DFT results

* rs-GaN with 37.5 cation% Zn and 12.5 cation% W, fully relaxed, single Ga24Zn18W6N48 SQS: HSE06 on r2SCAN+rVV10 geometries (remark: this method missed its lab check) calculated E_gap (counting any defect levels) 2.31 eV
* polar orthorhombic (Pca21) ZrO2 with uncompensated vacancies on 1.56% of the O sites, (001) film at 0% biaxial strain, Zr32O63 cell, lowest unconstrained path found for polarization reversal in 32 formula units: HSE06 on r2SCAN+rVV10 geometries calculated E_gap (at the transition state) 2.39 eV
* zinc blende GaN with Be on 12.5% of the cation sites and Sn on 12.5% of the cation sites, stress-free, one quasi-random Ga36Be6Sn6N48 cell: r2SCAN+rVV10 (remark: the same calculation in HSE06 missed its lab check) calculated E_gap (counting any defect levels) 1.75 eV
* wurtzite GaN with 16.7% Mg and 16.7% Ti on the cation sublattice, uniform switching path through layered-hexagonal, (0001) film, ε_biax = 0%, one quasirandom Ga32Mg8Ti8N48 cell: HSE06 on r2SCAN+rVV10 geometries calculated E_gap (at the transition state) 2.19 eV
* polar Pca2₁ HfO2 containing In on 6.25% of cation sites together with compensating O-site vacancies on 1.56% of O sites, film orientation (001), biaxial strain -2%, one Hf30In2O63 SQS, switching path: uniform, polar ↔ spacer layer swap: HSE06 on r2SCAN+rVV10 geometries calculated E_gap (at the transition state) 5.33 eV
* layered hexagonal phase of BeO with a magnesium cation fraction of 25%, constrained to stay flat, fully relaxed, single Be36Mg12O48 SQS: DFT-PBEsol (remark: the same calculation in HSE06 missed its lab check) calculated E_gap (counting any defect levels) 4.71 eV
* α-PbO2-type TiO2 with 2 Y for Ti and 1 Mo for Ti in 16 formula units, lowest arrangement found, stress-free, space group P1: HSE06 on r2SCAN+rVV10 geometries (remark: not checked against measurements; the α-PbO2-type cell is partly reconstructed; the α-PbO2-type cell's phonons weren't tested) calculated E_gap 3.73 eV
* monolayer H-MoTe2 on a monolayer of polar CuBiP2S6, √3×√3 on 1×1 cells, rotated by 30°, the polar layer strained to fit, the polar layer's dipole towards H-MoTe2, which lies on its side with the Cu: HSE06 on r2SCAN+rVV10 geometries (remark: not checked against measurements) calculated E_gap 1.54 eV
* rock salt GaN with Mg on 4.17% of the cation sites and Sn on 4.17% of the cation sites, stress-free, one quasi-random Ga44Mg2Sn2N48 cell: HSE06 on r2SCAN+rVV10 geometries (remark: this method missed its lab check) calculated E_gap (counting any defect levels) 1.84 eV
* bilayer of GaSe-type Ga2SeTe (Se-Ga-Ga-Te from the bottom) on ZrSe2 in AbC AccA stacking, atomic planes listed from the bottom, A/B/C for anions, layers strained to share one in-plane unit cell: DFT (LDA) (remark: not checked against measurements; rough, as the gap is nearly or fully closed) calculated E_gap 0.01 eV
* layered hexagonal phase of GaN containing zinc at 8.33% and titanium at 8.33% of the cation sites, constrained to stay flat, in-plane lattice fixed to that of wurtzite (0001) at -2% biaxial strain, one Ga40Zn4Ti4N48 special quasirandom structure: DFT-PBEsol (remark: the same calculation in HSE06 missed its lab check) calculated E_gap (counting any defect levels) 1.69 eV
* ZrSSe (S-Zr-Se upward) on HfSe2, AbC BaC stacked heterobilayer, atomic planes listed from the bottom, A/B/C for anions, layers strained to share one in-plane unit cell: DFT (LDA) (remark: not checked against measurements) calculated E_gap 0.22 eV
* polar orthorhombic (Pca21) HfO2 with Lu on 6.25% of the cation sites and compensating vacancies on 1.56% of the O sites, (111) film at 0% biaxial strain, one quasi-random Hf30Lu2O63 cell, lowest unconstrained path found for polarization reversal in 32 formula units: HSE06 on r2SCAN+rVV10 geometries calculated E_gap (at the transition state) 5.07 eV
* perovskite-phase SrTiO3 with Ba occupying 2 of the Sr sites and Hf occupying 2 of the Ti sites in 8 formula units, one special quasirandom structure, stress-free, monoclinic Cc: r2SCAN+rVV10 (remark: not checked against measurements) calculated E_gap 2.74 eV
* polar Pca2₁ ZrO2 containing Er on 6.25% of cation sites together with compensating O-site vacancies on 1.56% of O sites, (111) film, equibiaxial strain +2%, one SQS realization (Zr30Er2O63), lowest unconstrained path found for polarization switching in 32 f.u.: HSE06 on r2SCAN+rVV10 geometries (remark: 4f levels left out) calculated E_gap (at the transition state) 5.15 eV
* polar Pca2₁ HfO2 containing La on 6.25% of cation sites together with compensating O-site vacancies on 1.56% of O sites, (111) film, equibiaxial strain -3%, one SQS realization (Hf30La2O63), lowest unconstrained path found for polarization switching in 32 f.u.: HSE06 on r2SCAN+rVV10 geometries calculated E_gap (at the transition state) 4.83 eV
* P42/nmc-phase HfO2 whose cation sites are 6.25% Er and whose O sites are 1.56% vacant, the vacancies compensating the dopant, epitaxial constraint: polar phase (001), biaxial strain 0%, orientation of lowest energy for this phase, 1 SQS, Hf30Er2O63: HSE06 on r2SCAN+rVV10 geometries (remark: not checked against measurements; the tetragonal cell is distorted, and is tetragonal only on average; 4f levels left out) calculated E_gap (counting any defect levels) 6.11 eV
* vacancy-compensated N-doped tetragonal Hf0.5Zr0.5O2 (P42/nmc), with N on 3.12% of anion sites and vacancies on 1.56% of O sites, epitaxial constraint: polar phase (001), biaxial strain -2%, orientation of lowest energy for this phase, 1 SQS, Hf16Zr16O61N2: HSE06 on r2SCAN+rVV10 geometries (remark: not checked against measurements) calculated E_gap (counting any defect levels) 5.10 eV
* rs-AlN with 8.33 cation% Be and 8.33 cation% Sn, fully relaxed, single Al40Be4Sn4N48 SQS: DFT-r2SCAN (remark: the same calculation in HSE06 missed its lab check) calculated E_gap (counting any defect levels) 4.00 eV
* polar Pca2₁ Hf0.5Zr0.5O2 containing Sr on 3.12% of cation sites together with compensating O-site vacancies on 1.56% of O sites, epitaxial constraint: polar phase (111), biaxial strain +2%, orientation of lowest energy for this phase, 1 SQS, Zr16Hf15SrO63: r2SCAN+rVV10 (remark: not checked against measurements) calculated E_gap (counting any defect levels) 4.03 eV
* orthorhombic antipolar HfO2 (space group No. 61, Pbca) containing neodymium on 6.25% of its cation sites and charge-balancing oxygen vacancies on 1.56% of its O sites, epitaxial constraint: polar phase (001), biaxial strain 0%, orientation of lowest energy for this phase, 1 SQS, Hf30Nd2O63: HSE06 on r2SCAN+rVV10 geometries (remark: not checked against measurements; 4f levels left out) calculated E_gap (counting any defect levels) 5.72 eV
* Ga-P co-doped m-HfO2 (P21/c), 9.38 cat% Ga and 9.38 cat% P, fully relaxed, single Hf26Ga3P3O64 SQS: HSE06 on r2SCAN+rVV10 geometries (remark: not checked against measurements) calculated E_gap (counting any defect levels) 5.51 eV
* antipolar orthorhombic HfO2 (space group Pbca) with an anion-site N fraction of 3.12% and a compensating O-site vacancy fraction of 1.56%, epitaxially matched to polar-phase (111) at +2% in-plane biaxial strain, oriented to minimize its own energy, Hf32O61N2 cell: DFT (LDA) (remark: not checked against measurements) calculated E_gap (counting any defect levels) 3.41 eV
* zinc blende AlN co-doped with 8.33% Sr and 8.33% Sn on the cation sites, fully relaxed, single Al40Sr4Sn4N48 SQS: DFT-PBEsol (remark: the same calculation in HSE06 missed its lab check) calculated E_gap (counting any defect levels) 1.57 eV
* Ba-W co-doped m-Hf0.5Zr0.5O2 (P21/c), 6.25 cat% Ba and 6.25 cat% W, fully relaxed, single Hf14Zr14Ba2W2O64 SQS: DFT-HSE06 (remark: not checked against measurements) calculated E_gap (counting any defect levels) 4.24 eV
* an antiparallel bilayer of GaSe-type AlSe on HfSe2 in AbC AccA stacking, sites lettered from the bottom, anions in capitals, strained to a common lattice: HSE06 on r2SCAN+rVV10 geometries (remark: not checked against measurements) calculated E_gap 1.26 eV
* layered hexagonal phase of GaN containing lithium at 12.5% and titanium at 25% of the cation sites, constrained to stay flat, fully relaxed, single Ga30Ti12Li6N48 SQS: DFT (LDA) (remark: the same calculation in HSE06 missed its lab check) calculated E_gap (counting any defect levels) 1.21 eV
* P42/nmc-phase ZrO2 whose cation sites are 12.5% Eu and whose O sites are 3.12% vacant, the vacancies compensating the dopant, fully relaxed, single Zr28Eu4O62 SQS: DFT-HSE06 (remark: not checked against measurements; the tetragonal cell is distorted, and is tetragonal only on average; 4f levels left out) calculated E_gap (counting any defect levels) 5.57 eV
* a bilayer of α-In2Se3-type In2S3 (fourfold side up) on α-In2Se3-type In2S3 (fourfold side down) in AbBcA BaCcB stacking, at -2% biaxial strain, sites lettered from the bottom, anions in capitals: HSE06 on r2SCAN+rVV10 geometries (remark: not checked against measurements; a layer's own planes slip at some shifts, so it may keep its form only by symmetry) calculated E_gap 2.00 eV
* antipolar orthorhombic (Pbca) Hf0.5Zr0.5O2 with Cr on 12.5% of the cation sites and compensating vacancies on 3.12% of the O sites, stress-free, one quasi-random Hf14Zr14Cr4O62 cell: DFT-r2SCAN (remark: not checked against measurements) calculated E_gap (counting any defect levels) 2.39 eV
* polar orthorhombic (Pca21) Hf0.5Zr0.5O2 with Sr on 6.25% of the cation sites and W on 6.25% of the cation sites, stress-free, one quasi-random Hf14Zr14Sr2W2O64 cell, lowest unconstrained path found for polarization reversal in 32 formula units: HSE06 on r2SCAN+rVV10 geometries calculated E_gap (at the transition state) 4.09 eV
* rock-salt CaO with 4 Ba for Ca in 16 formula units, one quasi-random cell, stress-free, space group P1: DFT-PBEsol (remark: not checked against measurements) calculated E_gap 2.73 eV